{"compound": "Ni12Li2P7", "space_group": "P-6, No. 174", "system": "r2SCAN-optimized geometry", "method": "HSE06 + Boltzmann transport with a constant mean free path", "remark": "the same calculation in r2SCAN missed its lab check; so anisotropic that a polycrystal's value can lie far from the mean", "effective carrier density derived from the magnitude of the averaged Hall coefficient at 295 K [×10²² cm⁻³]": 2.64, "295 K Hall mobility per nm of MFP [cm2/V·s]": 1.18}
{"compound": "Ga5CoLu", "space_group": "P4/mmm, No. 123", "system": "r2SCAN-optimized geometry", "method": "LAK + Boltzmann transport with a constant mean free path", "remark": "the same calculation in r2SCAN missed its lab check; the mean Hall coefficient's sign depends on the scattering that is assumed", "effective carrier density derived from the magnitude of the averaged Hall coefficient at 295 K [×10²² cm⁻³]": 6.30, "295 K Hall mobility per nm of MFP [cm2/V·s]": 0.577}
{"compound": "B2 RuZr", "space_group": "Pm-3m, No. 221", "system": "r2SCAN-optimized geometry", "method": "LAK + Boltzmann transport with a constant mean free path", "remark": "the same calculation in r2SCAN missed its lab check", "effective carrier density derived from the magnitude of the averaged Hall coefficient at 295 K [×10²² cm⁻³]": 2.31, "295 K Hall mobility per nm of MFP [cm2/V·s]": 1.51}
{"compound": "Zr2SbP", "space_group": "P6_3/mmc, No. 194", "system": "r2SCAN-optimized geometry", "method": "LAK + Boltzmann transport with a constant mean free path", "remark": "the same calculation in r2SCAN missed its lab check", "effective carrier density derived from the magnitude of the averaged Hall coefficient at 295 K [×10²² cm⁻³]": 0.525, "295 K Hall mobility per nm of MFP [cm2/V·s]": 3.10}
{"compound": "L12 TiPt3", "space_group": "Pm-3m", "system": "r2SCAN structure", "method": "PBEsol + Boltzmann transport with a constant mean free path", "remark": "the same calculation in r2SCAN missed its lab check; the mean Hall coefficient's sign depends on the scattering that is assumed; may not be converged", "effective carrier density derived from the magnitude of the averaged Hall coefficient at 295 K [×10²² cm⁻³]": 29.9, "295 K Hall mobility per nm of MFP [cm2/V·s]": 0.0596}
{"compound": "Ru5Nb3B2", "space_group": "P4/mbm, No. 127", "system": "r2SCAN-optimized geometry", "method": "r2SCAN + spin-orbit coupling + Boltzmann transport with a constant mean free path", "remark": "the same calculation in r2SCAN missed its lab check; so anisotropic that a polycrystal's value can lie far from the mean", "effective carrier density derived from the magnitude of the averaged Hall coefficient at 295 K [×10²² cm⁻³]": 0.218}
{"compound": "TiNiAs", "space_group": "Pnma", "system": "r2SCAN structure, axes b < a < c", "method": "HSE06 + Boltzmann transport with a constant mean free path", "remark": "the same calculation in r2SCAN missed its lab check", "effective carrier density derived from the magnitude of the averaged Hall coefficient at 295 K [×10²² cm⁻³]": 1.78, "295 K Hall mobility per nm of MFP [cm2/V·s]": 1.54}
{"compound": "Nb3PbS6", "space_group": "P6_3/mcm, No. 193", "system": "r2SCAN-optimized geometry", "method": "PBEsol + Boltzmann transport with a constant mean free path", "remark": "the same calculation in r2SCAN missed its lab check; so anisotropic that a polycrystal's value can lie far from the mean", "effective carrier density derived from the magnitude of the averaged Hall coefficient at 295 K [×10²² cm⁻³]": 0.558, "295 K Hall mobility per nm of MFP [cm2/V·s]": 2.91}
{"compound": "L12 Rh3Zr", "system": "r2SCAN-optimized geometry", "method": "r2SCAN + Boltzmann transport with a constant mean free path", "remark": "this method missed its lab check", "effective carrier density derived from the magnitude of the averaged Hall coefficient at 295 K [×10²² cm⁻³]": 5.44, "295 K Hall mobility per nm of MFP [cm2/V·s]": 1.56}
{"compound": "RuLu3", "space_group": "Pnma, No. 62", "system": "geometry optimized at the r²SCAN level, axis convention c < a < b", "method": "PBEsol + Boltzmann transport with a constant mean free path", "remark": "the same calculation in r2SCAN missed its lab check", "effective carrier density derived from the magnitude of the averaged Hall coefficient at 295 K [×10²² cm⁻³]": 0.966, "295 K Hall mobility per nm of MFP [cm2/V·s]": 1.77}
{"compound": "NiZrP2", "space_group": "P4/nmm, No. 129", "system": "r2SCAN-optimized geometry", "method": "PBEsol + Boltzmann transport with a constant mean free path", "remark": "the same calculation in r2SCAN missed its lab check; so anisotropic that a polycrystal's value can lie far from the mean", "effective carrier density derived from the magnitude of the averaged Hall coefficient at 295 K [×10²² cm⁻³]": 3.42, "295 K Hall mobility per nm of MFP [cm2/V·s]": 0.914}
{"compound": "PdGa", "space_group": "P213", "system": "r2SCAN structure", "method": "HSE06 + Boltzmann transport with a constant mean free path", "remark": "the same calculation in r2SCAN missed its lab check", "effective carrier density derived from the magnitude of the averaged Hall coefficient at 295 K [×10²² cm⁻³]": 1.04, "295 K Hall mobility per nm of MFP [cm2/V·s]": 3.80}